Formula; System; Theory; Remark; Result
free-standing (100) slab of antipolar orthorhombic (Pbca) ZrO2 with 4 cation layers; indexed on a 10.1 × 5.3 × 5.1 Å cell, bare; HSE06 on r²SCAN+rVV10 geometries; "not checked against measurements; the k-mesh can miss a band edge"; "two-surface average ionization energy (IE) 8.12 eV; electron affinity referenced to the mean vacuum level of the two surfaces 2.95 eV; calculated electronic band gap (counting any surface states) 5.17 eV"
unsupported (111) nanosheet comprising 4 cationic layers of orthorhombic Pca21-HfO2; polar axis c, with 1 × (OH⁻ added on the positive face and H⁺ added on the negative face) per 45 Å² cell; one-shot HSE06 on r²SCAN+rVV10 orbitals and geometries; "not checked against measurements; sensitive to the arrangement of H; the k-mesh can miss a band edge"; "ionization potential of the positively poled surface 7.28 eV; IP on the negative side of the polarization 6.86 eV; electron affinity (positive polarization face) 1.60 eV; EA of the negatively polarized surface 1.17 eV; calculated electronic band gap (counting any surface states) 5.69 eV"